Computed values

[r²SCAN, intrinsic part, bands filled at 300 K] LiPa2Os4Sn (P4/mmm, #123): spin Hall conductivity (r2SCAN) = 293 ħ/e S/cm, r2SCAN spin Hall conductivity with spin polarization parallel to the spin current = 6 ħ/e S/cm
[r²SCAN, intrinsic part, bands filled at 300 K] Hf2CTe (P63/mmc): spin Hall conductivity (r2SCAN) = -485 ħ/e S/cm, r2SCAN spin Hall conductivity with spin polarization parallel to the spin current = 66 ħ/e S/cm
[r²SCAN, intrinsic part, bands filled at 300 K] Bi6CdTe4 (P-3m1, #164): spin Hall conductivity (r2SCAN) = 280 ħ/e S/cm, r2SCAN spin Hall conductivity with spin polarization parallel to the spin current = 172 ħ/e S/cm
[r²SCAN, intrinsic part, bands filled at 300 K] In4Bi3 (I-43d, #220): spin Hall conductivity (r2SCAN) = 1201 ħ/e S/cm, r2SCAN spin Hall conductivity with spin polarization parallel to the spin current = 0 ħ/e S/cm
[r²SCAN, intrinsic part, bands filled at 300 K] HfTa2C2 (R-3m, #166): spin Hall conductivity (r2SCAN) = -841 ħ/e S/cm, r2SCAN spin Hall conductivity with spin polarization parallel to the spin current = 22 ħ/e S/cm
[r²SCAN, intrinsic part, bands filled at 300 K] PtAuInBi (P-6m2, #187): spin Hall conductivity (r2SCAN) = -114 ħ/e S/cm, r2SCAN spin Hall conductivity with spin polarization parallel to the spin current = 859 ħ/e S/cm
[r²SCAN, intrinsic part, bands filled at 300 K] BiSnTe (P4/nmm): spin Hall conductivity (r2SCAN) = -56 ħ/e S/cm, r2SCAN spin Hall conductivity with spin polarization parallel to the spin current = 58 ħ/e S/cm
[r²SCAN, intrinsic part, bands filled at 300 K] CuTe5 (Cmcm): spin Hall conductivity (r2SCAN) = -119 ħ/e S/cm, r2SCAN spin Hall conductivity with spin polarization parallel to the spin current = 586 ħ/e S/cm
[r²SCAN, intrinsic part, bands filled at 300 K] LaBiS (P4/nmm, #129): spin Hall conductivity (r2SCAN) = 120 ħ/e S/cm, r2SCAN spin Hall conductivity with spin polarization parallel to the spin current = 10 ħ/e S/cm
[r²SCAN, intrinsic part, bands filled at 300 K] HgPd3Au4Po4Te6 (C2/m, #12): spin Hall conductivity (r2SCAN) = 465 ħ/e S/cm, r2SCAN spin Hall conductivity with spin polarization parallel to the spin current = 214 ħ/e S/cm
[r²SCAN, intrinsic part, bands filled at 300 K] Pt2BiS (P4/nmm, #129): spin Hall conductivity (r2SCAN) = 357 ħ/e S/cm, r2SCAN spin Hall conductivity with spin polarization parallel to the spin current = 94 ħ/e S/cm
[r²SCAN, intrinsic part, bands filled at 300 K] Pt3Ge2 (Cmcm, #63): spin Hall conductivity (r2SCAN) = 469 ħ/e S/cm, r2SCAN spin Hall conductivity with spin polarization parallel to the spin current = 116 ħ/e S/cm